Formula, Symmetry, Method, Result
ReTm₂C₂, "Pnma, no. 62", r²SCAN, thulium 5d density of states at the Fermi energy per eV per thulium atom 0.40; rhenium 5d density of states at the Fermi energy per eV per rhenium atom 0.42; carbon 2p density of states at the Fermi energy per eV per carbon atom 0.13
CoMgScY, "P4mm, no. 99", r²SCAN, yttrium 4d density of states at the Fermi energy per eV per yttrium atom 0.34; scandium 3d density of states at the Fermi energy per eV per scandium atom 0.36; cobalt 3d density of states at the Fermi energy per eV per cobalt atom 0.076
Nb6InAl, Pm-3, r²SCAN, niobium 4d density of states at the Fermi energy per eV per niobium atom 1.51; indium 5s density of states at the Fermi energy per eV per indium atom 0.047; indium 5p density of states at the Fermi energy per eV per indium atom 0.45; aluminum 3p density of states at the Fermi energy per eV per aluminum atom 0.44
Ga₃Pt₄NiY₂, "P4̄m2, no. 115", r²SCAN, yttrium 4d density of states at the Fermi energy per eV per yttrium atom 0.57; nickel 3d density of states at the Fermi energy per eV per nickel atom 0.92; platinum 5d density of states at the Fermi energy per eV per platinum atom 0.22; gallium 4s density of states at the Fermi energy per eV per gallium atom 0.062; gallium 4p density of states at the Fermi energy per eV per gallium atom 0.37